Computed values

Calculations on SrZr$_{4}$As$_{6}$O$_{24}$ in R-3 with DFT (r2SCAN) yield a mean force-constant self-term for Sr of 79 N/m, a mean force-constant self-term for Zr of 378 N/m, a mean force-constant self-term for As of 813 N/m and a mean force-constant self-term for O of 277 N/m. Calculations on GeSiO$_{4}$ in I-4 with DFT (r2SCAN) yield a mean force-constant self-term for Ge of 646 N/m, a mean force-constant self-term for Si of 759 N/m and a mean force-constant self-term for O of 367 N/m.